First-principles data

| Compound | Symmetry | Theory | Remark | Maximum local magnetic moment [μ_B] | Magnetization [T] | Unsigned degree of spin polarisation at EF [%] | FM stabilisation energy against the most favourable competing order [meV per magnetic atom] |
|---|---|---|---|---|---|---|---|
| Y-Co-In compound YCoIn2 | C2/m | r2SCAN | the magnetic order is undecided | 1.94 | 0.23 | 26 | 0.0 |